Ga3CuP2Se2 (P-4m2, tetragonal) by r²SCAN → hole effective mass (harmonic mean over directions) 0.316 m_0
InZnAgS3 (Cm, monoclinic) by r2SCAN+D4 (remark: doubtful) → hole effective mass (harmonic mean over directions) 1.095 m_0
MgInAlTe4 (I-4) by SCAN → hole effective mass (harmonic mean over directions) 0.403 m_0
Zn2HgCd3Te6 (Cm, monoclinic) by r²SCAN → hole effective mass (harmonic mean over directions) 0.191 m_0
AlRbPH (P63mc, hexagonal) by LDA → hole effective mass (harmonic mean over directions) 0.783 m_0, Hill-averaged shear modulus G_H 27.92 GPa, modulus of elasticity (Hill average) 69.38 GPa, elastic stiffness constant C11 93.88 GPa, elastic stiffness constant C12 37.93 GPa
RhBa4AsBr2 (P2/m, monoclinic) by EV93 (remark: doubtful) → hole effective mass (harmonic mean over directions) 1.390 m_0
SnIrHfLi (F-43m, cubic) by r2SCAN+D3(BJ) → hole effective mass (harmonic mean over directions) 0.618 m_0
Ra2ZrTiO6 (Fm-3m) by PBEsol+U (remark: doubtful) → hole effective mass (harmonic mean over directions) 1.297 m_0
ordered IrAsSe0.75S0.25 (R3, rhombohedral) by SCAN+rVV10 → hole effective mass (harmonic mean over directions) 0.444 m_0
PbLa2SnO6 (R3) by GGA-PBEsol → hole effective mass (harmonic mean over directions) 2.112 m_0, Hill-averaged shear modulus G_H 34.47 GPa, modulus of elasticity (Hill average) 92.38 GPa, elastic stiffness constant C11 197.5 GPa, elastic stiffness constant C12 120.5 GPa
SnCaN2 (I-42d, tetragonal) by AK13 → hole effective mass (harmonic mean over directions) 1.800 m_0
LiScPtSn (F-43m) by vdW-DF → hole effective mass (harmonic mean over directions) 0.349 m_0
Sr6GeO8 (Fm-3m, cubic) by GGA-PBEsol → hole effective mass (harmonic mean over directions) 1.250 m_0, Hill-averaged shear modulus G_H 57.47 GPa, modulus of elasticity (Hill average) 143.8 GPa, elastic stiffness constant C11 183.3 GPa, elastic stiffness constant C12 52.99 GPa
TlNaI2 (R3m, rhombohedral) by GGA-PBEsol → hole effective mass (harmonic mean over directions) 0.706 m_0, Hill-averaged shear modulus G_H 5.41 GPa, modulus of elasticity (Hill average) 14.64 GPa, elastic stiffness constant C11 21.12 GPa, elastic stiffness constant C12 10.89 GPa
YBaSe2F (P4/mmm, tetragonal) by BEEF-vdW → hole effective mass (harmonic mean over directions) 0.491 m_0, Hill-averaged shear modulus G_H 30.21 GPa, modulus of elasticity (Hill average) 76.06 GPa, elastic stiffness constant C11 110.3 GPa, elastic stiffness constant C12 29.09 GPa
AuRbH2 (R-3m, rhombohedral) by PBEsol+D3 (remark: doubtful: it relaxed to a cell whose proportions differ from the given one's by over 8%) → hole effective mass (harmonic mean over directions) 0.806 m_0